Computed values

According to GGA-PBEsol, hexagonal TiTaCu2 (space group P-6m2, hexagonal) has a c-axis resistivity scaling figure of merit (ρ0λ) of 8.995 10⁻¹⁶ Ω m².

At the DFT-LDA level, cubic Ru2Si (space group Fm-3m, cubic) (at 12 GPa) shows a mean atomic volume of 13.5 A^3/atom.

At the GGA-PBEsol level, tetragonal HfSn3O8 (space group I-42m, tetragonal) shows a highest Γ-point phonon frequency of the simulation cell of 712.9 cm-1.

According to HSE06 hybrid DFT, MoV2 (space group I41/amd) has a density of states within about 0.4 eV of the Fermi energy of 0.451 states/eV per atom and a highest Γ-point phonon frequency of the simulation cell of 455.4 cm-1.

According to DFT-LDA, tetragonal AgGa2AsSe2 (space group I-4m2, tetragonal) has a softest optical mode frequency at q = 0 (negative if unstable) of 37.14 cm-1.

According to GGA-PBEsol, cubic FeCoAl2 (space group Fm-3m, cubic) (at 10 GPa) has an elastic tensor component C44 of 174.8 GPa, a ν_VRH of 0.244, a polycrystalline longitudinal sound velocity of 8.162 km s⁻¹, a transverse elastic wave velocity in the polycrystal of 4.751 km s⁻¹ and a Debye temperature from elastic constants of 709.5 K.

According to MS-PBEl, B2PSb (space group R3m) has a mean atomic volume of 14.9 A^3/atom.

At the GGA-PBEsol level, Hf2NbAs (space group P4/mmm) shows a softest optical mode frequency at q = 0 (negative if unstable) of 83.58 cm-1.

According to MACE-MPA-0 (machine-learned potential), tetragonal GeS2 (space group I-42d, tetragonal) (biaxial ε∥ = +1.2%, (110) plane) (remark: without LO-TO splitting) has a top zone-centre optical mode of 349 cm-1.

According to GGA-PBEsol, orthorhombic NiCu2Al3 (space group Cmmm, orthorhombic) has a ΔEf of -0.37 eV per atom.

According to PET-OMat-S (machine-learned potential), monoclinic SnSi3 (space group P2/m, monoclinic) has an average lattice thermal conductivity at 300 K of 29.12 W/m-K and an average κL at 300 K (isotopically pure) of 31.48 W/m-K.

At the r2SCAN meta-GGA level, orthorhombic BaInGa2Ge (space group Imm2, orthorhombic) shows a ΔEf of -0.43 eV per atom.